Random substitution of tungsten by fluorine in cubic W (space group Im-3m) (6.0 defects per 100 lattice sites) was studied in PBEsol (remark: many defects may have changed form on relaxing), where its shortest distance from F to the nearest F equals 2.16 Å, its shortest distance from F to the nearest W equals 2.03 Å and its shortest distance from W to the nearest W equals 2.46 Å. SiH₂Cl₂ adsorbed on the hydroxylated (0001) surface of α-Al₂O₃ carrying 5.1 terminal and 5.1 bridging OH per nm² (adsorbed without dissociation, 0.73/nm²) was studied in ωB97M-V//r²SCAN+rVV10 (remark: not checked against measurements; at best metastable, as a reacted form is lower in r2SCAN+rVV10), where its adsorption energy (negative if bound) equals -0.60 eV. Within HSE06 on r²SCAN+rVV10 geometries, wurtzite ZnO with Li on 8.33% of the cation sites and compensating vacancies on 4.17% of the O sites (stress-free, one quasi-random Zn44Li4O46 cell, lowest unconstrained path found for polarization reversal in 48 formula units) (remark: not checked against measurements) is found to have a switching barrier of 40.5 meV per formula unit. A recoiling Sb atom in GaSb (space group F-43m) (bonded to 4 Ga, 144-atom cell at 0 K, kicked along [0.75 0.4 1], 54° from pointing at a bonded neighbour, on a line that passes 1.4 Å from the Sb atom 4.1 Å ahead, one trajectory after a recoil of 13.1 eV) was studied in r²SCAN molecular dynamics, where its distance of the struck atom from its site (at 859.19 fs) equals 4.73 Å and its distance of the struck atom from its site (at 1294.19 fs) equals 4.27 Å. The reaction Si-O + HCl → Si-Cl + H-O of one molecule with one Si-O bond in amorphous Zn2SiO4 (at one 1.63 Å bond picked for a low transition state, with the attacked Si bonded to 4 O, and the leaving O to 1 Si and 2 Zn at angles of 98° and 110° to the bond, in the product) was studied in r²SCAN+rVV10 (remark: a learned potential made the glass; other bonds change too; the molecule splits at another bond first), where its distance from the attacked Si to the leaving O equals 2.73 Å, its distance from the attacked Si to the molecule's Cl equals 2.14 Å, its distance from the molecule's Cl to the transferred H equals 3.70 Å and its distance from the leaving O to the transferred H equals 0.97 Å. Within r²SCAN molecular dynamics, one impact of a neutral 35 eV Ar atom on O/Mo(110) (2×1), θ = 0.5 ML, threefold-hollow adsorption (impinging along the normal 0.1 Å from the top atom (O), path 0.10 Å from O raised 1.1 Å above the top and 1.65 Å from Mo at the top, 0 K substrate, depth positive below the host's top atom, negative above) (remark: one trajectory, not a mean) is found to have a depth of the projectile (at 73.2 fs) of -2.02 Å, a depth of the projectile (at 91.4 fs) of -2.65 Å, a depth of the projectile (at 109.5 fs) of -3.29 Å and a depth of the projectile (at 127.5 fs) of -3.92 Å. a free-standing (101) film of 6 cation layers cut from rutile (P42/mnm) GeO2 (2×1 cell, with 1 × (O replaced by 2 Cl) on each face per 46 Å² cell) was studied in r²SCAN+rVV10 (remark: not checked against measurements), where its mean bond length of Cl bound to 1 cation (at the face with the lower vacuum level) equals 2.15 Å, its mean Bader charge of Cl bound to 1 cation (at the face with the lower vacuum level) equals -0.47 e, its mean bond length of O bound to 2 cations (at the face with the lower vacuum level) equals 1.79 Å, its mean Bader charge of O bound to 2 cations (at the face with the lower vacuum level) equals -1.21 e, its mean bond length of O bound to 3 cations (at the face with the lower vacuum level) equals 1.93 Å and its mean Bader charge of O bound to 3 cations (at the face with the lower vacuum level) equals -1.27 e. Within HSE06, a boron-on-aluminum substitution in monoclinic GaAl₇N₈ (space group Cm) (chemically ordered alloy, 4b site, 4 N neighbors, mean bond length 1.89 Å) is found to have a zero phonon line (electron capture at charge +1) of 4.72 eV, a relaxation energy (electron capture at charge +1) of 1.37 eV, a mean phonon energy (electron capture at charge +1) of 60 meV, a lower bound on the Huang Rhys factor (electron capture at charge +1) of 23.0, a classical barrier to nonradiative capture (electron capture at charge +1) of 2.05 eV and an emission peak if radiative (electron capture at charge +1) of 3.35 eV. the reaction RhCp(CO)2* → Rh(CO)2* + (Cp)* on Rh(100) was studied in harmonic transition-state theory on RPBE//rev-vdW-DF2, where its log10 of the backward rate constant in s⁻¹ (300 °C, per site at unit coverages) equals 2.8 and its log10 of the reaction probability per collision from the gas (300 °C) equals 0.0. Within ωB97M-V/SMD//B3LYP-D4, Si–C scission (cluster: Si(OH)₃-CH₃, model for: low-k OSG, etchant: aq. HF₂⁻) (4 additional explicit H₂O, etchant at 1 mol L⁻¹, associative reaction path) (remark: this method missed its lab check) is found to have an electronic energy of the reactant complex relative to the separated reactants of -52.9 kJ/mol, an electronic energy of the first transition state relative to the separated reactants (Si-F forms) of 4.0 kJ/mol, an electronic energy of the intermediate relative to the separated reactants (adduct) of -17.3 kJ/mol, an electronic energy of the second transition state relative to the separated reactants (Si-C breaks and H transfer) of 89.0 kJ/mol and an electronic energy of the product complex relative to the separated reactants of -150.4 kJ/mol. outward diffusion of H at the ferromagnetic Co(0001) surface (the most weakly bound atom of an adsorbed layer of 14.7 H atoms/nm² (7 per cell), with the others left on the surface, from its most stable site 2.15 to 4.3 Å deep to that up to 2.15 Å deep) was studied in rev-vdW-DF2 (remark: not checked against measurements), where its overall barrier (without zero-point energy) equals 0.61 eV, its zero-point correction to the barrier equals 0.02 eV and its rate prefactor (300 °C) equals 9.3e+12 s⁻¹. Within HSE06-D3(BJ)//r²SCAN+rVV10, a neutral Al atom on C's site in H-terminated diamond(111) (0.88 nm² simulation cell) (remark: r2SCAN+rVV10 missed its lab check; its electronic state is in doubt) is found to have a segregation energy from the eighth atomic layer to the top atomic layer (negative if favourable) of -3.28 eV, a segregation energy from the eighth atomic layer to the second atomic layer (negative if favourable) of -1.48 eV, a segregation energy from the eighth atomic layer to the third atomic layer (negative if favourable) of -0.97 eV, a segregation energy from the eighth atomic layer to the fourth atomic layer (negative if favourable) of -0.10 eV and a segregation energy from the eighth atomic layer to the top atomic layer, with that site's H gone to the gas as ½ H2 (negative if favourable) of -1.66 eV. Within ωB97M-V/SMD//B3LYP-D4, the aqueous cleavage of the Si-O bond of Si(OSiH3)(OH)2-OH (a cluster model of SiO2) by H3PO4 with H3O⁺ (3 further explicit waters, etchant at 1 mol/L, its parts already together, associative path) (remark: this method missed its lab check) is found to have a gas-phase electronic part of the Gibbs energy barrier at 25 °C of -4.7 kJ/mol, a continuum solvation part of the Gibbs energy barrier at 25 °C of -0.2 kJ/mol, a zero-point part of the Gibbs energy barrier at 25 °C of 14.1 kJ/mol, a thermal enthalpy part of the Gibbs energy barrier at 25 °C of -2.0 kJ/mol and an entropic (-TΔS) part of the Gibbs energy barrier at 25 °C of 60.5 kJ/mol. A C atom (in C3H11HfO3Si; bonded to 3 H and Si; one of 3 alike) of the adsorbed product of the step Hf-O-H* + SiMe3(NMe2) → Hf-O-SiMe3* + HNMe2 (earlier: HfCl4 binds at O-H and loses Cl as HCl, then H2O replaces the grafted group's Cl with OH, releasing HCl (three times)) on α-cristobalite SiO₂(101) slab with single (Q3) silanols at a coverage of 4.9 nm⁻² (at a coverage of 0.61/nm²) was studied in r²SCAN ΔSCF on r²SCAN+rVV10 geometries (remark: not checked against measurements; the product may have lower forms), where its core-level C 1s binding-energy shift (relative to C bonded to 3 H and Si in gaseous SiMe3(NMe2)) equals 0.00 eV. cubic InAs (space group F-43m) (pure shear stress on the (001) plane in the [110] direction) was studied in r2SCAN, where its distance between the In-As neighbours that the load stretches most (at 0% shear strain) equals 2.646 Å, its distance between the In-As neighbours that the load stretches most (at 1.4% shear strain) equals 2.652 Å, its distance between the In-As neighbours that the load stretches most (at 3.5% shear strain) equals 2.662 Å, its distance between the In-As neighbours that the load stretches most (at 7% shear strain) equals 2.679 Å, its distance between the In-As neighbours that the load stretches most (at 10.5% shear strain) equals 2.698 Å and its distance between the In-As neighbours that the load stretches most (at 14% shear strain) equals 2.720 Å. Within r2SCAN, V_Si with 4 H atoms added, near the interface of Si₄O₅N₂ on Si(001) (1.0 Å deep in Si, measured from interface 1) (remark: one site in one model; one charge is only metastable; the same calculation in HSE06 missed its lab check) is found to have a transition level above valence band of Si (+2/0) of -0.47 eV. the reaction Pt(CH3)2(CO)2* → Pt(CH3)2(CO)* + CO* on Si-terminated PtSi(011) (axes b < a < c) precovered with 5.7 I per nm² (periodic surface cell of 1.58 square nanometres) was studied in optB88-vdW//rev-vdW-DF2 (remark: the same calculation in rev-vdW-DF2 missed its lab check on clean surfaces' barriers; the barrier may be too high, as the path starts above the reactants' lowest state; no saddle was found on the path; it binds differently on the clean surface), where its energy of the proposed path's top less that on the clean surface, both relative to the gas equals 1.18 eV. Mg on B's site next to N on B's site in h-BN (space group P63/mmc) (at the measured lattice, charge -1, atom: N with 2 B at 1.38 to 1.39 Å and 1 Mg at 1.91 Å, 1.6 Å from the defect) was studied in r2SCAN, where its Bader charge of N (ground state) equals -2.20 e and its change in the Bader charge of N (from the perfect crystal) equals 0.02 e. The band of the bend of OH bonded to two Ir (mixed with the bend of CH bonded to two C and Ru; the lower in wavenumber of 2 such; one mode per cell) at the reacting site after the step RuCp2 → C10H9Ru* + H* (RuCp2 dissociates at a C-H bond of a ring) on p(2×2)-O on Ir(111) at a quarter monolayer in fcc hollows (slab model with a cell area of 1.0 nm²) was studied in PBEsol (remark: such values missed their lab check in r2SCAN+rVV10; the product may have lower forms), where its harmonic wavenumber equals 766 cm-1. Within r2SCAN, a Ga atom (bonded to 4 O; 3.01 Å from the defect) at an O vacancy with one H 2.4 Å away (charge -1; as H on metal; the missing O was bonded to 1 In, 1 Ga and 2 Zn; the metals nearest to the vacant site are In at 1.7 Å, In at 1.9 Å, Ga at 2.5 Å, In at 2.5 Å and In at 3.4 Å) in amorphous mixed oxide of indium, gallium and zinc in the atomic proportions 3:2:1 (remark: not checked against measurements; a learned potential made the glass; it may ionize in a larger cell; metals trap two of the electrons, and in HSE06 such forms are almost never as stable as charge +1; without the cell's charged background, about 0.2 eV higher per unit of positive charge; with the core hole its sign may differ) is found to have an initial-state Ga 1s binding-energy shift (relative to its element's mean in the defect-free film) of -0.15 eV and an initial-state Ga 1s binding-energy shift (relative to the same atom without the defect) of 0.04 eV. Within ωB97X-D3(BJ), gaseous SePh2⁺ (doublet, cation of: diphenylselenium) is found to have a Se-C distance (center to ligand) of 1.861 Å and a C-Se-C angle of 104 degrees. Within PBEsol on HSE06 geometries, the complex formed by a carbon-on-oxygen substitution and a zirconium-on-hafnium substitution in monoclinic HfO₂ (charge +3, spin 1/2, on the O site with 3 Hf at a mean 2.08 Å, about C1 symmetry, nucleus: Zr with 6 O at 2.01 to 2.22 Å and 1 C at 2.63 Å, part of the defect, 2.63 Å from the atom with the most spin) (remark: the isotropic part lacks core polarization) is found to have an axial ⁹¹Zr hyperfine coupling b (A∥ = a + 2b) of -0.88 MHz. Within binary-encounter-Bethe (BEB) theory on Hartree-Fock orbitals with an ωB97M-V threshold, gaseous SbCl2I (name: dichloroiodoantimony) (remark: this method missed its lab check) is found to have a peak total electron-impact ionization cross section of 15.2 Å². An O atom (in a molecule with no bond to the surface; bonded to H and S; donating an H bond to O) of intact adsorbed MeSO3H on silicon (100) surface (2×1) whose dimers each carry one hydrogen atom and one OH group, with all the groups on the same side of the row (at a coverage of 0.85/nm²) was studied in PBEsol ΔSCF on r²SCAN+rVV10 geometries (remark: its lab check passed, but had no case like this; the surface is metastable, as it has a lower form; at best metastable, as a reacted form is lower), where its core-level O 1s binding energy (from the vacuum level of the adsorbate-free surface, calibrated to one measured line) equals 538.09 eV. The ligand transfer F* + Zn(C2H5)2 → C2H5* + ZnF(C2H5), which hands C2H5 to a top Hf atom (originally bonded to 6 F) on amorphous form of HfF₄ (in-plane supercell area: 1.39 nm2) was studied in transition-state theory on rev-vdW-DF2//r²SCAN+rVV10 (remark: r2SCAN+rVV10 missed its lab check on barriers; one site of one small amorphous model; the products lie above the transition state), where its log10 of the rate constant of crossing the barrier in s⁻¹ (from the adsorbed state, 150 °C) equals 9.2, its log10 of the rate constant of crossing the barrier in s⁻¹ (from the adsorbed state, 250 °C) equals 9.8 and its log10 of the rate constant of crossing the barrier in s⁻¹ (from the adsorbed state, 350 °C) equals 10.2. Within r²SCAN molecular dynamics, a recoiling O atom in InGaZnO4 (layered, Ga/Zn-ordered structure, axes b < a < c, bonded to 1 Ga and 3 In, 182-atom cell at 0 K, kicked along [1 -0.25 -0.31], 65° from pointing at a bonded neighbour, on a line that passes 0.7 Å from the O atom 4.5 Å ahead) (remark: this method missed its lab check in oxides; may be off, as a trajectory didn't conserve energy well; may depend on the k-points and the cell's size; from the kinematics of one head-on collision with a free atom) is found to have a minimum H ion energy to give the threshold recoil (for any lasting damage) of 56.0 eV, a minimum He ion energy to give the threshold recoil (for any lasting damage) of 19.5 eV, a minimum B ion energy to give the threshold recoil (for any lasting damage) of 13.0 eV, a minimum F ion energy to give the threshold recoil (for any lasting damage) of 12.6 eV, a minimum Ar ion energy to give the threshold recoil (for any lasting damage) of 15.3 eV and a minimum As ion energy to give the threshold recoil (for any lasting damage) of 21.6 eV. Br bound to a monovacancy in cubic Ta (space group Im-3m) (Br coordinated by 11 Ta) was studied in r²SCAN+rVV10 on rescaled r²SCAN geometries (remark: not checked against measurements), where its binding energy of interstitial Br to the vacancy (positive if they attract, without zero-point energy) equals 4.93 eV and its binding energy of interstitial Br to the vacancy (positive if they attract, with zero-point energy from r2SCAN) equals 4.96 eV. Within PBEsol, wurtzite AlN with Mg on 8.33% of the cation sites and Ti on 8.33% of the cation sites ((0001) film at +3% biaxial strain, one quasi-random Al40Mg4Ti4N48 cell, lowest unconstrained path found for polarization reversal in 48 formula units) (remark: not checked against measurements) is found to have a switching barrier of 63.0 meV per formula unit. gaseous Mo(CO)5(SMe2) (name: pentacarbonyl(dimethyl sulfide)molybdenum) was studied in G0W0@ωB97X-D3(BJ)//ωB97X-D3(BJ) (remark: not checked against measurements), where its binding energy of occupied level 1 (counted from the highest, with levels of like energy grouped) equals 7.5 eV, its binding energy of occupied level 2 (counted from the highest, with levels of like energy grouped) equals 7.9 eV, its binding energy of occupied level 3 (counted from the highest, with levels of like energy grouped) equals 10.2 eV, its binding energy of occupied level 4 (counted from the highest, with levels of like energy grouped) equals 12.4 eV, its binding energy of occupied level 5 (counted from the highest, with levels of like energy grouped) equals 13.4 eV and its binding energy of occupied level 6 (counted from the highest, with levels of like energy grouped) equals 13.6 eV. A chromium interstitial in cubic Zn₄SeS₃ (space group P-43m) (alloy with an ordered atomic arrangement) was studied in r²SCAN with HSE06 band edges (remark: a lower state may be missing), where its lowest stable charge equals 0.00 e. Within rev-vdW-DF2//r²SCAN+rVV10, the ligand transfer F* + Si(CH3)4 → CH3* + SiF(CH3)3, which hands CH3 to a top Y atom (originally bonded to 8 F) on YF3(010) (1.66 nm² cell) (remark: r2SCAN+rVV10 missed its lab check on barriers) is found to have an activation barrier (from the adsorbed state) of 2.26 eV, a transition-state energy (relative to the separated reactants) of 1.96 eV, a reverse barrier (from the adsorbed products) of 1.26 eV and an overall barrier (largest rise from any state to a later one, desorption included) of 2.26 eV. a Ga DB backed by three N atoms near the interface of SiO₂ with the polar faces of Al₀.₂₅Ga₀.₇₅N (0.6 Å into the Al0.25Ga0.75N from interface 1, the metal face, (0001), of Al0.25Ga0.75N against SiO2, total charge 0, reaction: Ga• + H2O → Ga-OH + H) was studied in LC-ωPBE (remark: one path at one site in one model; the released atom ends up bonded, not free; not checked against measurements), where its energy of the initial state relative to the neutral dangling bond alone and H2O in the gas equals -2.21 eV and its energy of the transition state relative to the neutral dangling bond alone and H2O in the gas equals -0.30 eV.